Simulation summary

Within r²SCAN, the (100) surface of Sr₂HfS₄ (Pbam) (7.3 Å thin film) is found to have an ionization potential of 4.9 eV.

A nanosheet of BiSbSeTe₂ (R3m) (thickness 1 layer) was studied in rSCAN, where its directional harmonic mean hole mass ⟨1/mh*⟩⁻¹ equals 0.437 m_e.

The (100) surface of TiTaMo4 (Cmmm) (8.9 Å film) was studied in PBEsol, where its WF equals 4.6 eV.

Hf3Ta3ZrV2 (R3) was studied in PET-OMat-S (machine-learned potential), where its polycrystalline shear modulus in the Voigt-Reuss-Hill approximation equals 33.67 GPa, its Young's modulus E in the Hill approximation equals 92.78 GPa, its highest Γ-point phonon frequency of the simulation cell equals 195.1 cm-1, its formation energy referenced to the P3m1 phases of HfTaZr and HfTaV equals -15.42 meV atom⁻¹, its Poisson's ratio from the Hill-averaged bulk and shear moduli equals 0.378 and its vL (polycrystal) equals 3.737 km/s.

The (001) surface of Cr2ZrS4 (C2/m) (5.4 Å film) was studied in BEEF-vdW, where its average DOS within approximately ±0.2 eV of the Fermi level equals 0.416 states/eV per atom, its spin polarization around the Fermi energy equals 10.74 % and its largest local magnetic moment (spin contribution) equals 1.788 μB.

Ru₃CoAgAl₅ (Cm) was studied in r2SCAN+rVV10, where its average DOS within approximately ±0.4 eV of the Fermi level equals 0.361 states/eV per atom, its spin polarization around the Fermi energy equals -20.08 % and its largest local magnetic moment (spin contribution) equals 2.066 μB.

Within rev-vdW-DF2, a Ge_{O} center in rock-salt CaO (1 in every 27 substituted) is found to have a total spin moment per cell of 1.999 μB and a largest local magnetic moment (spin contribution) of 0.680 μB.

Within HSE06, the (100) surface of Zn₂GaNO₂ (Cmc2₁) (4.8 Å thin film) is found to have an electron affinity of 3.1 eV.

A (10-10) film of YbZnPb (about 8 Å thick, with Hg for the outermost Zn) was studied in HSE12, where its WF equals 4.5 eV.

Fe3Si (Fm-3m) was studied in MS2 (remark: doubtful: the cells may be in different spin or electronic states, so their differences needn't come from the stated change), where its average DOS within approximately ±0.4 eV of the Fermi level equals 0.746 states/eV per atom and its spin polarization around the Fermi energy equals 63.13 %.

The (101̄0) surface of Rb₂CdSnCl₆ (R3̄) (6.6 Å thin film) was studied in HSE06, where its γ_surf equals 0.1 J/m².

A neutral Se vacancy (next to 2 Hf and 1 Ti) in a sheet of HfTiVSe6 (27-atom cell, from the pure elements) was studied in SevenNet-l3i5 (machine-learned potential), where its formation enthalpy equals 1.7 eV.

Within PBEsol, the (110) surface of tetragonal YSi₂ (11.1 Å thin film) is found to have a WF of 3.9 eV. Experiment gives YSi2 (phase not stated) a work function of 3.26 eV.

Within PBEsol+D3(BJ), Ag2Zn4AlGaO8 (Amm2) (remark: doubtful: it includes the strain energy of another functional's geometry) is found to have a formation energy per atom of -1.4 eV/atom.

Within evGW0@PBEsol, an In_{Al} center in MgAl₂Se₄ (P4̄2m) (1 in every 8 substituted) is found to have a computed largest spacing between adjacent energy levels near the Fermi level of 2.990 eV and a computed gap between the highest occupied and lowest unoccupied levels of 2.990 eV.

Within PBEsol, Cr₂Rh₅ (C2/c) is found to have a ΘD (elastic) of 498.7 K.

A neutral Zr vacancy (next to 2 In and 10 Zr) in Zr7In (Fm-3m) (32-atom cell) was studied in r²SCAN, where its average DOS within approximately ±0.4 eV of the Fermi level equals 1.292 states/eV per atom.

Within HSE06+D3, a nanosheet of HfPt₃S₈ (C2/m) (thickness 1 layer) is found to have an ionization potential of 6.8 eV.

Within vdW-DF, the (112̄0) surface of Zn₅Se₃Te₂ (R3m) (8.2 Å thin film) is found to have a computed band gap Eg of 2.0 eV.

Within HSE06, a neutral Cr vacancy (site 1 of 3) in Ti3Cr3CN5 (P3m1) (48-atom cell) (remark: not the ground state) is found to have an average DOS within approximately ±0.4 eV of the Fermi level of 0.167 states/eV per atom, a spin polarization around the Fermi energy of 1.77 %, a total spin moment per cell of 30.65 μB and a largest local magnetic moment (spin contribution) of 2.644 μB.

Within r²SCAN, a V_{Mn}⁰ center in kieserite-type H₂MnSeO₅ (36-atom simulation cell) (remark: not the ground state) is found to have a total spin moment per cell of 13 μB and a largest local magnetic moment (spin contribution) of 4.291 μB.

Ti₃SnC (Pm3̄m) was studied in MACE-MPA-0 (machine-learned potential), where its bulk modulus B equals 136 GPa.

Zn4SbP3I4 (Cm) was studied in LDA, where its cell volume per atom equals 27 Å³/atom.

Within PET-OMat-S (machine-learned potential), Cu₅Sn (Cmmm) is found to have a cell volume per atom of 14 Å³/atom.

Within PBEsol, Sc₃MnNi₂ (P4/mmm) is found to have a lowest optical phonon frequency at Γ (imaginary shown as negative) of 105.5 cm-1.

Within r²SCAN, MgMn₂Pd₅ (I4/mmm) is found to have a lattice constant a of 4.064 Å and a c lattice constant of 14.55 Å.

A nanosheet of GaCl (C2/m) (4L) was studied in LDA, where its electron affinity equals 4.4 eV.

Sc substituting for Ir in B2 IrAl (Pm-3m) (3.12% Sc) was studied in r²SCAN, where its average DOS within approximately ±0.4 eV of the Fermi level equals 0.340 states/eV per atom.

Within HSE06, Au3TaSe3S (R3m) is found to have a bulk modulus B of 32 GPa.

Within HSE06, the (101̄0) surface of La₃CoAl₃Si₂ (P6̄2m) (18.4 Å thin film) is found to have a WF of 2.7 eV.

Within MACE-MPA-0 (machine-learned potential), a Biᵢ⁰ center in BaRhBiO₆ (P312) (27-atom host supercell, chemical potentials taken from the elemental phases) is found to have a formation enthalpy of -2.1 eV.

TiTa₂Nb₆ (C2/m) was studied in PET-MAD-S 1.6 (machine-learned potential), where its cell volume per atom equals 18 Å³/atom.